Compound	Symmetry	System	Functional	Remark	Calculated energy gap [eV]	lab value
1T-VTe2	P-3m1	+3% biaxial strain in the (0001) plane	MS0	-	0.00	-
tetragonal SrWO4 (strontium tungstate)	I41/amd	-	DFT (r2SCAN)	-	4.96	-
rhombohedral Sb2STe2	R-3m	-	HSE12s	-	0.40	-
tetragonal UFe2Si2	I4/mmm	ε_biax = +0.75% in the (001) plane	PBEsol+SOC	-	0.00	unstrained UFe2Si2 (ThCr2Si2 type, I4/mmm): band gap 0 eV (a metal, no gap)
Ti2Fe	I4/mmm	+0.5% biaxial strain in the (110) plane	DFT (r2SCAN)	-	0.00	-
rhombohedral NbCo	R-3m	-	hybrid DFT (HSE06)	-	0.00	-
SbInO3	Pnma	+1.2% shear strain between [010] and [001]	evGW0@r2SCAN	-	3.10	-
tetragonal CoPt2	I41/amd	spin polarisation off	DFT (r2SCAN)	-	0.00	-
tetragonal Cu2CdGeTe4	I-4	-	B1WC	-	0.54	-
tetragonal TiRhCoIn	I-4m2	-	HISS	-	0.00	-
cubic BeZn3Se4	P-43m	-1.5% axial strain in the [001] direction	hybrid DFT (HSE06)	-	2.90	-
tetragonal Hg2SeTe	P-4m2	-	hybrid DFT (HSE06)	-	0.00	-
cubic Cs2LiAlH6	Fm-3m	-	DFT-PBEsol	-	2.10	-
CsOsF6	R-3m	-0.5% uniaxial strain along [1-100]	OFR2	-	1.45	-
tetragonal Cd2Zn3Te5	I-4m2	-	hybrid DFT (HSE06)	-	1.84	Cd0.4Zn0.6Te (alloy, zinc blende, F-43m): optical gap 1.7 eV (film, direct; thermally evaporated, annealed at 400 C in Ar, UV-VIS-NIR spectroscopy)
orthorhombic CaCu3O4	Cmmm	under uniaxial strain of -1.5% in the [010] direction, other dimensions fixed	hybrid DFT (HSE06)	doubtful	2.62	-
In4Al3Sb7	R3m	+1.5% biaxial strain in the (0001) plane	hybrid DFT (HSE06)	-	0.78	-
ZrNbW4Cr2N4	I4mm	+2.4% uniaxial strain along [001]	DFT (LDA)	-	0.00	-
cubic Mn3Sn	Fm-3m	-1.5% axial strain in the [001] direction	hybrid DFT (HSE06)	not the ground state	0.00	unstrained Mn3Sn (P63/mmc): band gap 0 eV (a metal, no gap)
monoclinic C2H6Hg2O6S2	C2/c	at p = 3 GPa	rVV10	-	2.69	-
MnRh3Ga2	P-3m1	spins up-up-down-down	rev-vdW-DF2	-	0.00	-
tetragonal LaSnO	P4/nmm	-	PBEsol+SOC	-	0.00	-
monoclinic BaSbTe2F	P21/c	-	HSE06+D3(BJ)	-	0.90	-
monoclinic Ca3MgZn2N2P2	Pm	-	DD-r2SCANH	-	1.66	-